Computed values

Task: estimate the r²SCAN+rVV10 result for BiSrS2F [P4/nmm].
Answer: formation energy -2.03 eV/atom

Task: estimate the r²SCAN+rVV10 result for a (001) slab of Ba7B4S13 [C2/c] (terminated by half a plane of S over S, from the bulk band edges).
Answer: IP 5.49 eV

Q: What does r²SCAN+rVV10 give for the (110) surface of In7AlP8 [F-43m] (ending in P over In4P2, from the bulk band edges)?
A: The electron affinity χ is 4.10 eV.

Task: estimate the HSE06 result for V_Mg in MgGeTe2 [R-3m].
Answer: transition level ε(-/0) measured from the VBM 0.00 eV, transition level ε(-/0) measured down from the CBM 0.63 eV, transition level ε(2-/-) measured from the VBM 0.00 eV and transition level ε(2-/-) measured down from the CBM 0.63 eV

Q: What does r2SCAN give for a (100) slab of K3O3N [I4cm] (terminated by K over O)?
A: The displacement of surface potassium atoms away from the middle of the slab is -0.20 angstrom.

Q: What does HSE06 give for a (110) slab of AlYO3 [Pnma] (terminated by O over half a plane of O and Y, from the bulk band edges)?
A: The IP is 7.72 eV.

Task: estimate the r²SCAN+rVV10 with HSE06 band edges result for N_Te in ordered ZnTe0.5Se0.5 [Cm] (lattice site 2a (0.43 0 0.8), growth environment most favourable for its incorporation).
Answer: formation energy with the Fermi level at midgap 1.59 eV

Q: What does HSE06 give for the (100) surface of Ba6TeSe2S3 [C2/m] (ending in Ba over BaSeS, from the bulk band edges)?
A: The IP is 4.40 eV.

Task: estimate the r²SCAN with HSE06 band edges result for Sn on Bi's site in Ba2BiSbO6 [R-3].
Answer: full width at half maximum of the emission band at 300 K for hole capture at charge -1 0.57 eV

Task: estimate the r²SCAN with HSE06 band edges result for Mg_Cu in orthorhombic Cu8SiSe6 (lattice site 2a (0 0.09 0), growth environment most favourable for its incorporation) (remark: By its imaginary polar vibration the perfect crystal would distort at 0 K, and these numbers are for the undistorted form).
Answer: charge-state +1 formation energy (EF at the VB maximum) 0.19 eV and charge-state 0 formation energy (EF at the VB maximum) 1.48 eV

Q: What does r2SCAN give for a (100) slab of Cu2MgLa2 [P4/mbm] (terminated by half a plane of Mg over Cu)?
A: The surface energy is 1.02 J/m2.

Task: estimate the r²SCAN with HSE06 band edges result for Ca_W in WCaO4 [I41/a] (remark: further charges may be stable).
Answer: transition level ε(2+/4+) measured from the VBM 0.94 eV, transition level ε(2+/4+) measured down from the CBM 4.75 eV, transition level ε(+/2+) measured from the VBM 1.05 eV, transition level ε(+/2+) measured down from the CBM 4.63 eV, transition level ε(0/+) measured from the VBM 1.72 eV and transition level ε(0/+) measured down from the CBM 3.96 eV

Q: What does r2SCAN give for Bi2CaO4 [C2/m]?
A: The E above hull is 27 meV atom⁻¹, the energy of cohesion is 4.42 eV/atom, the mass density is 7.15 g/cc and the SOC-corrected formation energy is -1.729 eV/atom.

Q: What does RPA+ on HSE06's orbitals give for V_Hf-mediated Mg_Hf diffusion in monoclinic HfO2 (charge state -6) (remark: The guest and the vacancy have formal charges of one sign, so they may repel, and be kept together only by the definition; this method missed its lab check)?
A: The diffusion barrier along [0 0 1] is 2.15 eV.

Q: What does HSE06 give for a (010) slab of ZnCu2GeTeS3 [Cm] (terminated by ZnGeTeS over Cu, from the bulk band edges)?
A: The IP is 5.71 eV.

Q: What does HSE06 give for interstitial Sb in Y3Au3Sb4 [I-43d] (remark: further charges may be stable)?
A: The transition level ε(0/+) measured from the VBM is 0.97 eV and the transition level ε(0/+) measured down from the CBM is 0.00 eV.